According to r²SCAN, TiTaVIr intermetallic in F-43m, cubic has an unscreened free-electron (Drude) plasma energy of 4.22 eV, a lowest volume plasmon energy Ep of 14.66 eV, a fraction of incident sunlight absorbed by an opaque specimen of 40 %, a daylight transmittance of a 10 nm film of 14 % and a mean interband ε″ (800–2500 nm) of 38.